First-principles data

Calculations on a (1 0 -1)-oriented Ba2GeSe4 surface [P2_1/m, no. 11] with r2SCAN+rVV10 yield a surface energy γ of 0.35 J m⁻². With DFT-PBEsol, we obtain for a (0 0 1)-oriented V3TaC surface [Pnma, no. 62] a surface energy γ of 3.15 J m⁻². Calculations on a (1 1 1)-oriented Co6Y12Si surface [Im-3, no. 204] with DFT-r2SCAN yield a surface energy γ of 1.21 J m⁻². With DFT-r2SCAN, we obtain for a (10-10)-oriented Pt5Ba surface [P6/mmm, no. 191] a surface energy γ of 1.46 J m⁻². Calculations on a (1 1 0)-oriented Be17Ca12O29 surface [F-43m, no. 216] with DFT-r2SCAN yield a surface energy γ of 1.56 J m⁻². With r2SCAN+U+rVV10, we obtain for a (0 1 0)-oriented SnTiO4 surface [Cmmm, no. 65] a surface energy γ of 1.28 J m⁻². Calculations on a (1 0 0)-oriented Hf3Ge2 surface [P4/mbm, no. 127] with DFT-PBEsol yield a surface energy γ of 2.11 J m⁻². With DFT-r2SCAN, we obtain for a (0 1 -1)-oriented Bi8Al7CrB16O48 surface [P1, no. 1] (remark: perhaps lowered by a distortion) a surface energy γ of 0.97 J m⁻². With r2SCAN+U, we obtain for a (1 -1 0)-oriented Mn5Li2Si5O16 surface [P1, no. 1] (remark: may be polar) a surface energy γ of 1.03 J m⁻². Calculations on a (11-20)-oriented Ga2Y surface [P6/mmm, no. 191] with r2SCAN+rVV10 yield a surface energy γ of 1.57 J m⁻². Calculations on a (0 0 1)-oriented AgNi2Zr2 surface [P4/mbm, no. 127] (no spin) with DFT-r2SCAN yield a surface energy γ of 1.96 J m⁻². Calculations on a (1 1 0)-oriented Li2B2Se5 surface [C2/c, no. 15] with r2SCAN+rVV10 yield a surface energy γ of 0.51 J m⁻². Calculations on the (111) surface of Co3Al [Fm-3m] with DFT-r2SCAN yield a surface energy γ of 2.46 J m⁻². Calculations on a (1 1 2)-oriented Al3PtNd surface [I4mm, no. 107] with DFT-r2SCAN yield a surface energy γ of 1.36 J m⁻². With DFT-r2SCAN, we obtain for a (1 1 3)-oriented Bi3AgPd12 surface [P4/mmm, no. 123] a surface energy γ of 1.16 J m⁻². With DFT (LDA), we obtain for the (210) surface of ZrMoSi [Pnma] a surface energy γ of 2.46 J m⁻².